compound; system; theory; remark; result
Si dangling bond (backed by two Ge and one Si) with added H near the interface of HfO2/SiO2 on Si0.75Ge0.25(001) strained to Si; 0.6 Å into the Si0.75Ge0.25 from interface 4, the lower (001) face of Si0.75Ge0.25 against SiO2; DFT (r2SCAN); "one site in one model; this method missed its lab check"; "silicon-hydrogen bond length, charge state 0 1.475 Å; harmonic-approximation Si-H stretch wavenumber ν̃ at q = 0 2283 cm^-1; anharmonic silicon-hydrogen stretching wavenumber, charge 0 2224 cm^-1; Si-D stretch frequency in the harmonic approximation, charge state 0 1643 cm^-1; ν_anh(Si-D), charge 0 1612 cm^-1"
Si dangling bond (backed by three O) with added H near the interface of SiO2 on Si(001) (model 4); 3.8 Å into the amorphous SiO2 from interface 1; DFT (r2SCAN); "one site in one model; this method missed its lab check"; "silicon-hydrogen bond length, charge state 0 1.461 Å; harmonic-approximation Si-H stretch wavenumber ν̃ at q = 0 2338 cm^-1; anharmonic silicon-hydrogen stretching wavenumber, charge 0 2273 cm^-1; Si-D stretch frequency in the harmonic approximation, charge state 0 1682 cm^-1; ν_anh(Si-D), charge 0 1648 cm^-1"
gaseous c-Si5H10⁻; doublet, anion of: cyclopentasilane; ωB97X-D3(BJ); -; "r(Si–H) 1.512 Å; Si–Si bond length 2.296 Å"
Si dangling bond (backed by two N and one O) with added H near the interface of Si2N2O on Si(001); 3.5 Å into the amorphous Si2N2O from interface 1; DFT (r2SCAN); "one site in one model; this method missed its lab check"; "silicon-hydrogen bond length, charge state 0 1.456 Å; harmonic-approximation Si-H stretch wavenumber ν̃ at q = 0 2388 cm^-1; anharmonic silicon-hydrogen stretching wavenumber, charge 0 2331 cm^-1; Si-D stretch frequency in the harmonic approximation, charge state 0 1718 cm^-1; ν_anh(Si-D), charge 0 1688 cm^-1"
Si dangling bond (backed by three N) with added H near the interface of SiO2 on Si3N4 (model 2); 5.4 Å into the amorphous Si3N4 from interface 1; DFT (r2SCAN); "one site in one model; this method missed its lab check"; "silicon-hydrogen bond length, charge state 0 1.432 Å; harmonic-approximation Si-H stretch wavenumber ν̃ at q = 0 2579 cm^-1; anharmonic silicon-hydrogen stretching wavenumber, charge 0 2535 cm^-1; Si-D stretch frequency in the harmonic approximation, charge state 0 1856 cm^-1; ν_anh(Si-D), charge 0 1833 cm^-1"
Si dangling bond (Si_3≡Si•) with added H near the HfO₂/Si(001) interface; 0.7 Å into the Si from interface 2, the lower (001) face of Si against HfO2; DFT (r2SCAN); "one site in one model; this method missed its lab check"; "silicon-hydrogen bond length, charge state 0 1.533 Å; harmonic-approximation Si-H stretch wavenumber ν̃ at q = 0 1931 cm^-1; anharmonic silicon-hydrogen stretching wavenumber, charge 0 1857 cm^-1; Si-D stretch frequency in the harmonic approximation, charge state 0 1389 cm^-1; ν_anh(Si-D), charge 0 1350 cm^-1"
Si dangling bond (backed by two Si and one O) with added H near the interface of HfO2/SiO2 on Si(001) (model 2); 0.6 Å into the Si from interface 4, the lower (001) face of Si against SiO2; DFT (r2SCAN); "one site in one model; this method missed its lab check"; "silicon-hydrogen bond length, charge state 0 1.486 Å; harmonic-approximation Si-H stretch wavenumber ν̃ at q = 0 2190 cm^-1; anharmonic silicon-hydrogen stretching wavenumber, charge 0 2120 cm^-1; Si-D stretch frequency in the harmonic approximation, charge state 0 1576 cm^-1; ν_anh(Si-D), charge 0 1539 cm^-1"
Si dangling bond (backed by two O and one Ge) with added H near the interface of SiO2 on Ge(001); 1.1 Å into the amorphous SiO2 from interface 2; DFT (r2SCAN); "one site in one model; this method missed its lab check"; "silicon-hydrogen bond length, charge state 0 1.479 Å; harmonic-approximation Si-H stretch wavenumber ν̃ at q = 0 2232 cm^-1; anharmonic silicon-hydrogen stretching wavenumber, charge 0 2165 cm^-1; Si-D stretch frequency in the harmonic approximation, charge state 0 1606 cm^-1; ν_anh(Si-D), charge 0 1571 cm^-1"
Si dangling bond (Si_3≡Si•) with added H near the Al₂O₃/Si(001) interface; 0.9 Å into the Si from interface 1, the upper (001) face of Si against Al2O3; DFT (r2SCAN); "one site in one model; this method missed its lab check"; "silicon-hydrogen bond length, charge state 0 1.490 Å; harmonic-approximation Si-H stretch wavenumber ν̃ at q = 0 2178 cm^-1; anharmonic silicon-hydrogen stretching wavenumber, charge 0 2113 cm^-1; Si-D stretch frequency in the harmonic approximation, charge state 0 1567 cm^-1; ν_anh(Si-D), charge 0 1534 cm^-1"
near-interface Si dangling bond (three Si–C back bonds) in model 3 of polar-face 4H-SiC/SiO₂ after H addition; 0.7 Å into the 4H-SiC from interface 1, the Si face, (0001), of 4H-SiC against SiO2; DFT (r2SCAN); "one site in one model; this method missed its lab check"; "silicon-hydrogen bond length, charge state 0 1.484 Å; harmonic-approximation Si-H stretch wavenumber ν̃ at q = 0 2207 cm^-1; anharmonic silicon-hydrogen stretching wavenumber, charge 0 2139 cm^-1; Si-D stretch frequency in the harmonic approximation, charge state 0 1588 cm^-1; ν_anh(Si-D), charge 0 1553 cm^-1"
gaseous SiH3O⁻; singlet, anion of: siloxy radical; ωB97X-D3(BJ); -; "r(Si–H) 1.528 Å; r(Si-O) 1.566 Å"
O vacancy with added H and OH near the interface of amorphous SiO2 on amorphous InGaZnO4 (model 2); 5.7 Å into the amorphous SiO2 from interface 1; DFT (r2SCAN); "one site in one model; this method missed its lab check"; "silicon-hydrogen bond length, charge state 0 1.453 Å; harmonic-approximation Si-H stretch wavenumber ν̃ at q = 0 2413 cm^-1; anharmonic silicon-hydrogen stretching wavenumber, charge 0 2360 cm^-1; Si-D stretch frequency in the harmonic approximation, charge state 0 1736 cm^-1; ν_anh(Si-D), charge 0 1708 cm^-1"